When a neutral As antisite on the P site in La2Pd2PAsO2 (P4mm) (32-atom cell, from the pure elements) is calculated with DFT (PBEsol), the formation enthalpy is 0.19 eV.